Calculated properties

r²SCAN run on Si (space group Fd-3m), ordered alloy with Al on 1 of 16 Si sites, charge-neutral Si15Al cell with F-43m symmetry finished: mean lattice constant a (of the host's cell) = 5.472 Å, volume change per Al atom (from the pure host) = 5.6 Å³
r²SCAN run on amorphous In-Zn oxide (In:Zn = 1:1), Zn atom (bonded to 4 O; to 5 O without the defect; 2.64 Å from the defect) at an O vacancy holding one H (charge +1; as H on metal; the missing O was bonded to 1 In and 3 Zn; nearest metals Zn at 1.9 Å, In at 1.9 Å, Zn at 2.1 Å, Zn at 2.6 Å and Zn at 3.3 Å) (remark: not checked against measurements; a learned potential made the glass; without the cell's charged background, about 0.2 eV higher per unit of positive charge; with the core hole its sign may differ) finished: initial-state Zn 1s binding-energy shift (relative to its element's mean in the defect-free film) = 0.47 eV, initial-state Zn 1s binding-energy shift (relative to the same atom without the defect) = 0.25 eV
HSE06 on r2SCAN geometries run on amorphous mixed oxide of indium, gallium and zinc in the atomic proportions 3:1:2, H atom (of a hydroxyl; nearest O at 0.973 and 2.39 Å; its O has Zn at 1.99 Å (which has 4 O), In at 2.16 Å (6 O), Ga at 2.30 Å (5 O)) at interstitial H (charge +1; as a hydroxyl; nearest metals Zn at 2.5 Å, In at 2.7 Å, Ga at 2.8 Å, Ga at 3.0 Å and In at 3.1 Å) (remark: such values missed their lab check, which had only other elements; a learned potential made the glass; the structure isn't a minimum in HSE06) finished: quadrupole coupling C_Q of ²H = 0.277 MHz, field-gradient asymmetry η = 0.03
PBE0-D3(BJ)/SMD//B3LYP-D4 run on neutral hydrolysis of the Si–C bond of the SiC or SiCO model cluster Si(OH)3-CH2SiH3 in water, no further explicit waters, etchant at 1 mol/L, an alternative to the lowest path found, dissociative path (remark: this method missed its lab check) finished: Gibbs energy barrier at 25 °C (largest rise from the reactants or any minimum reached first) = 202.7 kJ/mol
PBEsol on HSE06 geometries run on La-doped HfO2/SiO2 gate stack on Si(001), Si dangling bond (backed by three Si) (charge -1; 0.4 Å into the Si from the Si/SiO2 interface at the channel's lower face; nearest its centre are Si at 0.0 Å, Si at 2.3 Å and Si at 2.4 Å) in a stack (remark: atoms' shifts narrowly missed their lab check; one small model of the interface) finished: initial-state Si 2p binding-energy shift caused by the defect (one atom 0.0 Å from the defect's centre) = -0.87 eV, initial-state Si 2p binding-energy shift caused by the defect (one atom 2.3 Å from the defect's centre) = -0.35 eV, initial-state Si 2p binding-energy shift caused by the defect (one atom 2.4 Å from the defect's centre, the lower in value of 2 sorts there) = -0.49 eV, initial-state Si 2p binding-energy shift caused by the defect (one atom 2.4 Å from the defect's centre, the higher in value of 2 sorts there) = -0.40 eV, initial-state O 1s binding-energy shift caused by the defect (one atom 2.9 Å from the defect's centre) = -0.15 eV, initial-state Si 2p binding-energy shift caused by the defect (one atom 3.5 Å from the defect's centre) = -0.12 eV
r2SCAN+rVV10 run on a free-standing (111) film of 5 cation layers cut from polar orthorhombic (Pca21) HfO2, polar axis c, at -1.5% biaxial strain, with 1 × (OH⁻ added on the positive face and H⁺ added on the negative face) per 44 Å² cell (remark: not checked against measurements) finished: in-plane stress along the cell's 7.00 Å edge (of the equally strained bulk crystal, positive if tensile) = -6.48 GPa, in-plane stress perpendicular to the cell's 7.00 Å edge (of the equally strained bulk crystal, positive if tensile) = -7.35 GPa, in-plane shear stress magnitude along the cell's 7.00 Å edge (of the equally strained bulk crystal) = 0.57 GPa, surface stress along the cell's 7.00 Å edge (positive if tensile) = 5.77 N/m, surface stress perpendicular to the cell's 7.00 Å edge (positive if tensile) = 3.09 N/m, magnitude of the shear surface stress along the cell's 7.00 Å edge = 0.08 N/m
harmonic transition-state theory on RPBE//rev-vdW-DF2 run on CH2CHCHCH2O* → CH2CHCCH2O* + H* on Ru(10-11) finished: log10 of the forward rate constant in s⁻¹ (200 °C) = 11.9, log10 of the forward rate constant in s⁻¹ (300 °C) = 12.2, log10 of the forward rate constant in s⁻¹ (400 °C) = 12.3, log10 of the backward rate constant in s⁻¹ (300 °C, per site at unit coverages) = 7.7
HSE06 run on anatase TiO2 (space group I4_1/amd), Ni dopant on a Ti site (Ni_Ti), lowest formation energy configuration for each q (remark: the supercell may bias an open shell's anisotropy; not checked against measurements) finished: transition level above the valence band top at a hydrostatic volume change of -1.5% (-1/-2) = 1.694 eV, transition level above the valence band top at -2% biaxial strain in the (001) plane (-1/-2) = 1.730 eV, transition level above the valence band top at -1% strain under uniaxial stress along [100] (-1/-2) = 1.646 eV
PBEsol run on GaN(0001), with OH on three in four of the top Ga atoms and H2O on the rest, band of the O-H stretch of hydrogen-bonded OH2 bonded to Ga (the 2nd highest in wavenumber of 5 such; one mode per cell), 1.0 nm² cell (remark: not checked against measurements; the slab has an unscreened polarization field; rough, from few k-points) finished: infrared intensity (per cell, summed over both in-plane directions) = 2100 km/mol
RPBE//r2SCAN+rVV10 run on adsorbate-free (0001) surface of alpha-phase Al2O3, etch step CH2F2(g) → CH2F (on 1 O) + F (on 1 Al) (CH2F2 breaking its C-F bond), periodic slab with a lateral area of 1.37 nm² (remark: not checked against measurements) finished: adsorption energy before reaction (negative if bound) = -0.31 eV, reaction energy (from the separated reactants to the product) = -1.23 eV
r2SCAN+rVV10//rev-vdW-DF2 run on Hdmap adsorbed on Ni/Si-terminated NiSi(111), Hdmap: 1-dimethylamino-2-propanol (remark: the same calculation in rev-vdW-DF2 missed its lab check) finished: adsorption energy (negative if bound) = -1.52 eV, formation energy (against CH4(g), H2O(g), NH3(g) and H2(g)) = 3.56 eV
r2SCAN+rVV10 run on a free-standing (-111) film of 6 cation layers cut from monoclinic (P21/c) HfO2, bare, doped with 1 Ce for Hf per 44 Å² cell, dopants in the second cation layer (remark: not checked against measurements) finished: mean effective coordination number of Ce = 6.7, mean bond length of Ce = 2.242 Å, mean Bader charge of Ce = 2.39 e, mean change in the bond vectors far from the dopants = 0.01 Å